Computed values

Q: What does RPBE ΔSCF on r²SCAN+rVV10 geometries give for a surface Ru atom (bonded to H and 12 Ru; 2.1 Å below the adsorbate-free surface's top heavy atom; one of 3 alike) beside adsorbed atomic S on H_fcc/Ru(0001) at θ_H = 1 (coverage = 0.99/nm2)?
A: The binding energy Eb of the ruthenium 3d5/2 level with respect to the Fermi energy after calibration to one experimental line is 280.06 eV and the Ru 3d5/2 core-level shift with respect to the substrate line is 0.06 eV.

Task: estimate the PBEsol ΔSCF on r²SCAN+rVV10 geometries result for a surface Ru atom (bonded to 6 Al and 4 Ru, and to C of the adsorbate; 0.1 Å above the adsorbate-free surface's top heavy atom) beside reacted COS (split into CO (on Ru) and S (on Al and Ru)) on bare RuAl(110) (coverage 1.00 per nm²) (remark: its lab check passed, but had no case like this; its calibration, in a metal, may not carry over; other products may be lower).
Answer: binding energy Eb of the ruthenium 3d5/2 level with respect to the Fermi energy after calibration to one experimental line 279.22 eV